Simulation summary

rev-vdW-DF2 run on reaction SiFI* → SiI* + F* on Si-terminated ZrSi2(021) (axes c < a < b) finished: dTS(F-Si), breaking bond = 2.18 Å, ν_imag of the transition state (magnitude, slab frozen) = 143 cm⁻¹, net atomic Bader charges summed over the adsorbate in the transition state = -0.69 e, ZPE difference between transition state and initial state = -0.03 eV
rev-vdW-DF2 run on SiHF* → SiH* + F* on the Si/Ti-terminated C54-TiSi2(131) surface (lattice parameters a < b < c) (remark: the saddle is mainly another motion than the bond's breaking) finished: dTS(F-Si), breaking bond = 1.78 Å, ν_imag of the transition state (magnitude, slab frozen) = 117 cm⁻¹, net atomic Bader charges summed over the adsorbate in the transition state = -0.47 e, ZPE difference between transition state and initial state = -0.03 eV